DFT results

Crystal  Space group  System  experiment  Functional  Remark  Result
TaNb  #166  -  -  MACE-MPA-0 (machine-learned potential)  -  G_H 61.14 GPa; E_Hill 167.0 GPa; frequency of the highest optical mode at Γ in the computed cell 238.6 1/cm; mixing energy relative to Nb and Ta in the Fd-3m structure -20.91 meV atom⁻¹; Poisson's ratio (Voigt–Reuss–Hill average) 0.366; longitudinal sound velocity v_l (polycrystalline) 4.873 km s⁻¹
Sr6Sn2O  #14  -  -  HISS  -  theoretical largest spacing between adjacent energy levels near the Fermi level 0.668 eV; theoretical HOMO-LUMO gap 0.668 eV
barium hexaboride  #221  Cl dopant on a B site, 8.33% Cl substitution  -  GAM  -  theoretical HOMO-LUMO gap 0.000 eV
Sc4Pd2AgIn  #166  -  -  SevenNet-l3i5 (machine-learned potential)  -  bulk elastic modulus 85 GPa
α-molybdenum diboride(11-20) surface  -  7.5 Å slab  -  PET-OMAD-S (machine-learned potential)  -  surface energy γ 2.4 J m⁻²
In3Ga3Se8  R-3m  neutral Ga-on-Se antisite (next to 1 Ga and 3 In), 28-atom cell, from the pure elements  -  optB88-vdW  doubtful: it includes the strain energy of another functional's geometry  defect formation energy 1.4 eV
CaNiSb2  P4/nmm  (100) surface, 6.5 Å film  -  r2SCAN  -  mean density of states in a window of roughly ±0.2 eV centred on E_F 0.702 states/eV per atom
Ru6CuIr2Co6  Cm  -  -  GAM  not the ground state; doubtful: it includes the strain energy of another functional's geometry  E_f 0.2 eV/atom
FeAl5(001) surface  #51  13.9 Å slab  -  r2SCAN  -  surface energy γ 1.4 J m⁻²
Mn3Al9Si  P63/mmc  Mo substituting for Mn, 1 in 6  -  r2SCAN  -  cell length a 7.509 Å; c-axis lattice parameter 7.764 Å; average distance from the impurity site to the 12 nearest atoms 2.645 Å; relative variation of the volume per atom 2.634 %
AgCu  #129  -  -  PET-OMAD-S (machine-learned potential)  -  average volume per atom 14 Å³/atom
Sc5PtNi4(101) surface  #123  9.3 Å slab  -  PBEsol  -  mean density of states in a window of roughly ±0.2 eV centred on E_F 0.741 states/eV per atom
Pd2AgCu5  #139  Au dopant on a Cu site (next to 2 Ag, 6 Cu and 4 Pd), 1-in-20 replacement  -  HISS  -  mean density of states in a window of roughly ±0.4 eV centred on E_F 0.214 states/eV per atom
Rh2NiAl4(11-20) surface  #166  10.3 Å slab  -  HSE06  -  mean density of states in a window of roughly ±0.2 eV centred on E_F 0.327 states/eV per atom
PbSn4S5(100) surface  #79  9.1 Å slab  -  r2SCAN  -  theoretical smallest valence-to-conduction band gap at the same k-point 1.464 eV
Ca5ZnO6  C2/m  (010) surface, 10.0 Å film  -  r2SCAN+D3(BJ)  -  E_vac − E_CBM 1.1 eV
ZrTl2Ga  #69  -  -  r2SCAN  -  average volume per atom 22 Å³/atom
Pd2Au8Al(100) surface  #12  13.8 Å slab  -  HSE06  -  mean density of states in a window of roughly ±0.2 eV centred on E_F 0.257 states/eV per atom
Rb4PtAsP  #12  -  -  r2SCAN  -  E_f -0.5 eV/atom
Ti5Co4Al  #123  -  -  r2SCAN  doubtful: it relaxed to a cell whose proportions differ from the given one's by over 8%  average volume per atom 14 Å³/atom
calcium molybdate(110) surface  #141  10.4 Å slab  -  HSE06  -  E_vac − E_VBM 8.7 eV
MnAl2  #70  neutral Al vacancy, 24-atom supercell, Al-rich conditions  -  HSE06  doubtful: it includes the strain energy of another functional's geometry  defect formation energy 0.5 eV
Li4Be2SnGe  #115  -  -  rSCAN  doubtful: it includes the strain energy of another functional's geometry  alloy formation enthalpy from the F-43m parent compounds Li2BeSn and Li2BeGe 12.54 meV atom⁻¹
PdSeS  #156  -  -  r2SCAN+D3(BJ)  -  average volume per atom 18 Å³/atom
AuAlS2(110) surface  #13  6.3 Å slab  -  HISS  -  E_vac − E_VBM 7.7 eV
Rb3CrH6  #225  Sr dopant on a Rb site (12-fold site), 1-in-12 replacement  -  PBEsol+DMFT  -  maximum dynamically screened moment of a d shell in the paramagnetic state 3.300 μ_B; maximum instantaneous local moment of a d shell 3.486 μ_B
Rh5Co8Ni3  #156  Fe dopant on a Co site (site 4 of 8), 4.17% Fe substitution  -  PBEsol  -  mean density of states in a window of roughly ±0.4 eV centred on E_F 1.182 states/eV per atom; degree of spin polarisation around E_F -25.85 %; total spin magnetic moment of the cell 51.65 μ_B; largest local magnetic moment (spin contribution) 2.747 μ_B
chalcopyrite-type zinc silicon phosphide  -  Ru dopant on a Si site, 6.25% Ru substitution  -  HSE06  -  cell length a 5.401 Å; c-axis lattice parameter 10.48 Å; average distance from the impurity site to the 4 nearest atoms 2.249 Å; relative variation of the volume per atom 0.050 %
Nb14VSn  #123  neutral Nb vacancy (site 2 of 5), supercell size: 32 atoms, reference: pure elements  -  MACE-MPA-0 (machine-learned potential)  -  defect formation energy 2.2 eV
Nb2AlC MAX phase  #194  Cd dopant on an Al site, 25% Cd substitution  -  OFR2  -  mean density of states in a window of roughly ±0.4 eV centred on E_F 0.419 states/eV per atom
calcium metasilicate  #63  -  -  r2SCAN  -  electron effective mass m* 0.72 m₀
germanium ditelluride(110) surface  #122  8.2 Å slab  GeTe2 (phase not stated): optical gap = 0.81 eV (film, annealed at 120 °C, partly crystallised, Tauc plot)  PBEsol  -  theoretical band gap E_g 0.2 eV